First-principles data

CdSiNSb (space group P3m1), (11-20) surface, 3.9 Å film by GGA-PBE -> γ_surf 0.28 J m⁻²
Cs2TeI6(1 1 1) surface (space group Fm-3m), 6.7 Å thick by MACE-MPA-0 (machine-learned potential) -> γ_surf 0.04 J m⁻²
Al2CO(11-20) surface (space group P-6m2), 5.2 Å thick by PET-OMat-S (machine-learned potential) -> γ_surf 1.38 J m⁻²
NiLiO2(0 0 1) surface (space group I41/amd), 6.3 Å thick by GGA-PBE -> γ_surf 1.19 J m⁻²
4H-Ag(0001) surface (space group P63/mmc), 4.7 Å thick by PBE+rVV10L -> γ_surf 1.01 J m⁻² [experiment: Ag (Fm-3m): mean surface energy 1.12 J/m² (at the melting point)]
purple plague (AuAl2) (space group Fm-3m), (1 1 1) surface plane, 10.4 Å thick by LDA (remark: doubtful: it includes the strain energy of another functional's geometry) -> γ_surf 1.26 J m⁻²
matlockite-type BaFCl(1 0 0) surface (space group P4/nmm), 8.9 Å thick by PET-MAD-S 1.6 (machine-learned potential) -> γ_surf 0.49 J m⁻²
trigonal Te(0001) surface (space group P3121), 6.0 Å thick by GGA-PBE -> γ_surf 0.19 J m⁻²
CdBaSbF(1 0 0) surface (space group P4/nmm), 6.8 Å thick by PET-OMat-S (machine-learned potential) -> γ_surf 0.45 J m⁻²
HfPtSi (space group Pnma), (110) surface, 10.0 Å film by GGA-PBE (remark: doubtful: it includes the strain energy of another functional's geometry) -> γ_surf 2.10 J m⁻²
WTiSi4(1 1 0) surface (space group F222), 6.1 Å thick by MACE-MPA-0 (machine-learned potential) -> γ_surf 2.36 J m⁻²
Cd2MgO3(11-20) surface (space group P3m1), 5.2 Å thick by PET-MAD-S 1.6+D3(BJ) (machine-learned potential) -> γ_surf 1.19 J m⁻²